Computed values

ScTiGe4, thin (010)-oriented layer, about 9 Å thick (on the ordered crystal's own axes) | DFT (r2SCAN) | work function Φ: 4.3 eV
Ti2Pt2In, thin (100)-oriented layer, about 7 Å thick (on the ordered crystal's own axes), with Au for the outermost Pt | DFT (LDA) | work function Φ: 4.6 eV
Co2Pt in C2/m, (100) surface, 3.9 Å film | HSEsol | work function Φ: 4.5 eV
TiAuAl(11-20) in P-6m2, no. 187, 10.9 Å film | r2SCAN+SOC | work function Φ: 4.6 eV
MgZr2Au3(101) in P4/mmm, no. 123, 11.9 Å film | vdW-DF3-opt2 | work function Φ: 4.2 eV
Ca2Pd3, thin (110)-oriented layer, about 9 Å thick, with Sr for the outermost Ca | optPBE-vdW | work function Φ: 3.4 eV
NbNiSi(100) in P4/nmm, no. 129, 8.8 Å film | DFT (r2SCAN) | work function Φ: 4.4 eV
Ca2PtP(010) in Amm2, no. 38, 4.3 Å film | HISS | work function Φ: 2.1 eV